DFT results

CaRh$_3$ (space group C2/m, #12); r²SCAN; free-carrier plasma frequency: 3.04 eV; r.m.s. Fermi speed: 2.39 ×10⁵ m/s; product of electrical resistivity ρ and carrier mean free path λ: 14.9 ×10⁻¹⁶ Ω m²; minimum plasma frequency: 1.96 eV; maximum plasma frequency: 3.49 eV; product of bulk resistivity and mean free path (ρ$_{0λ}$) along the optimal axis: 11.8 ×10⁻¹⁶ Ω m²
BaNiS$_2$ (space group P4/nmm, #129); r²SCAN; average on-site plus induced spin moment μ$_s$ per Ni: 1.37 μ_B
C16H24Cl4CuN2 (space group C2); r²SCAN+rVV10; elastic stiffness C44: 7.8 GPa; elastic stiffness C55: 5.9 GPa; elastic stiffness C66: 4.2 GPa; elastic stiffness C15: -1.0 GPa; elastic stiffness C25: 2.4 GPa; elastic stiffness C35: 1.4 GPa
UAg₃I₂Cl₆ (space group C2/m, no. 12); r²SCAN+U; theoretical minimum vertical gap between the valence and conduction bands: 0.99 eV; theoretical band gap in the presence of spin-orbit coupling: 0.73 eV
MgIn6Ga2 (space group Immm); r²SCAN; shortest In–Ga distance: 2.89 Å; smallest magnesium–magnesium separation d$_{min}$: 3.10 Å
CaPd4B (space group Pnma); r²SCAN; mean net atomic charge of Ca from Bader analysis: 1.44 e; mean net atomic charge of Pd from Bader analysis: -0.42 e; mean net atomic charge of B from Bader analysis: 0.23 e
LaPdIrO$_6$ (space group P$\bar{3}$1c, #163); r²SCAN; E$_{form}$: -1.5 eV/atom
GdAlO$_3$ (space group Imma, #74), gadolinium-155 Mössbauer spectra; r²SCAN; isomer shift δ at the Gd site referred to a source embedded in SmPd$_3$: 0.58 mm/s; Gd quadrupole interaction eQV_zz: -5.87 mm/s; V$_{zz}$ at the Gd nucleus: -13.3 ×10²¹ V/m²; Gd quadrupolar asymmetry parameter η$_Q$: 0.60
BaZrSe$_3$ (space group Pnma, #62); r²SCAN+rVV10 shifted to the HSE06 gap; theoretical absorption onset relative to the band gap: 0.47 eV; direct absorption onset at α = 10 μm⁻¹: 2.38 eV; 589 nm absorption coefficient due to k-conserving transitions: 5.2 per μm; limiting efficiency of a 0.5-micrometre-thick solar cell based on the direct absorption spectrum: 21.4 %
Li$_2$Mg$_3$Au$_2$Cd (space group P$\bar{4}$m2, #115); r²SCAN; unscreened Drude plasma energy: 7.18 eV; minimum Drude plasma frequency over polarization directions: 6.93 eV; lowest plasmon energy: 2.66 eV; transparency bandwidth above the plasmon resonance: 0.00 eV; localized surface plasmon resonance quality factor −ε$_1$/ε$_2$ at 633 nm: 3.7; solar absorptivity of the opaque material: 21 %
SiSe$_2$ (space group P2$_1$/c, #14); r²SCAN + SOC; spin splitting of the valence band: 0.00 meV; k-linear spin-splitting coefficient of the valence band: 0.00 eV Å; SOC-induced conduction-band spin splitting: 0.00 meV; spin-splitting parameter α of the conduction band: 0.00 eV Å
Zn$_3$MnTe$_4$ (space group P$\bar{4}$3m, #215); r²SCAN+rVV10; shortest Zn–Te distance: 2.64 Å; shortest Mn–Te distance: 2.70 Å
CsLiThBr$_6$ (space group P$\bar{3}$1c, #163); r²SCAN+rVV10; Cs 5p PDOS per atom integrated over occupied states: 6.0; cesium 5p band centre (filled states only, valence band top at zero): -6.23 eV; Th 6d PDOS per atom integrated over occupied states: 2.1; Th 5f PDOS per atom integrated over occupied states: 0.6; thorium 5f band centre (filled states only, valence band top at zero): -0.57 eV; Br 4p PDOS per atom integrated over occupied states: 5.5
Sr$_2$Pd$_4$Ga$_3$Si (space group P$\bar{4}$m2, #115); r²SCAN (remark: metallic, and in good metals electrons carry most of the heat); Pugh ratio (K/G): 4.04; speed of sound (longitudinal): 4.11 km/s; shear-wave speed c$_s$: 1.77 km/s; mean sound velocity v$_m$: 2.00 km/s; θ$_D$: 221 K; minimum lattice thermal conductivity κ$_{min}$: 0.59 W/mK
FePd$_6$Cu$_2$ (space group C2/m, #12); HSE; theoretical E$_g$: 0.0 eV
V$_2$I$_3$Br$_3$ (space group Pm, #6); r²SCAN+U+rVV10; shortest V–Br distance: 2.56 Å; shortest V–I distance: 2.75 Å
Tb$_2$Pd$_2$In (space group P4/mbm, #127); r²SCAN; density of states at the Fermi energy: 0.50 per eV per atom
NaLiAg$_2$Cl$_4$ (space group Pmn2$_1$, #31); HSE; theoretical E$_g$: 2.8 eV
La$_2$Zn$_5$Si$_3$ (space group P4mm, #99); r²SCAN; L* value: 79; colour parameter a*: -1; b* coordinate in CIELAB colour space: 0.00; C* (CIELAB color): 1
La$_2$Pd$_2$Sn (space group P4/mbm, #127); r²SCAN; absorption cross section per unit volume of a small sphere in water from 400 to 700 nm: 17 μm²/μm³; absorption cross section per unit volume of a small sphere in water from 700 to 1350 nm: 6.7 μm²/μm³
Ca3Ga9Al2 (space group Immm); r²SCAN; E$_{form}$: -0.4 eV/atom
Sm$_2$O$_2$Te (space group I4/mmm, #139); r²SCAN; n-type DOS effective mass: 5.9 m₀; electron effective density of states (Nc) at 300 K: 3.6e+20 cm⁻³; energy separation between the two lowest conduction bands: 1.24 eV; hole effective mass: 0.49 m₀; hole DOS mass m$_{dh}$: 2.7 m₀; effective density of states at the valence band edge at 300 K: 1.1e+20 cm⁻³
Li2MnSnCl8 (space group P2/m); r²SCAN+U+rVV10 shifted to the HSE06 gap; index of refraction at 589 nm along a principal axis tilted 41° from a: 1.86; b-axis refractive index at 589 nm: 1.88; n at 589 nm along the indicatrix axis 45° from the crystallographic c axis: 1.90
TiTaGaN (space group P$\bar{6}$m2, #187); r²SCAN; reflectance dip wavelength: 600 nm; R at the reflectance dip: 48 %
CuGa$_2$Al (space group P2$_1$/m, #11); r²SCAN; PDOS(E$_F$) of copper 3d orbitals per eV per atom of Cu: 0.087; PDOS(E$_F$) of gallium 4s orbitals per eV per atom of Ga: 0.075; PDOS(E$_F$) of gallium 4p orbitals per eV per atom of Ga: 0.22; PDOS(E$_F$) of aluminum 3p orbitals per eV per atom of Al: 0.20
HoInTe$_2$ (space group R$\bar{3}$m, #166); r²SCAN+rVV10; Te 5p PDOS per atom integrated over occupied states: 4.5; normalized first moment of the occupied Te 5p projected density of states about E$_F$: -3.65 eV
C$_3$H$_9$Br$_3$P$_2$ (space group P2$_1$/c, #14); r²SCAN+rVV10; elastic stiffness C44: 6.2 GPa; elastic stiffness C55: 3.3 GPa; elastic stiffness C66: 2.9 GPa; elastic stiffness C15: 2.3 GPa; elastic stiffness C25: -1.9 GPa; elastic stiffness C35: 2.1 GPa
Hf$_2$BCl$_2$ (space group R$\bar{3}$m, #166); r²SCAN+rVV10; theoretical band gap in the presence of spin-orbit coupling: 0.00 eV
C$_6$H$_5$N$_3$O (space group P2$_1$/c, #14); r²SCAN+rVV10; N 2p PDOS per atom integrated over occupied states: 3.6; nitrogen 2p band centre (filled states only, valence band top at zero): -5.48 eV
C$_{17}$H$_{13}$AgClN$_3$O$_4$S (space group P$\bar{1}$, #2); r²SCAN+rVV10; Ag 4d PDOS per atom integrated over occupied states: 9.8; silver 4d band centre (filled states only, valence band top at zero): -2.24 eV; C 2p PDOS per atom integrated over occupied states: 2.6; carbon 2p band centre (filled states only, valence band top at zero): -5.41 eV; O 2p PDOS per atom integrated over occupied states: 4.8; oxygen 2p band centre (filled states only, valence band top at zero): -3.55 eV
Sb2AsTe (space group R-3m); r²SCAN+rVV10; DOS at the Fermi level (SOC included): 0.60 per eV per atom
AgSeO₃ (space group P2₁/m, no. 11); HSE; theoretical E$_g$: 0.0 eV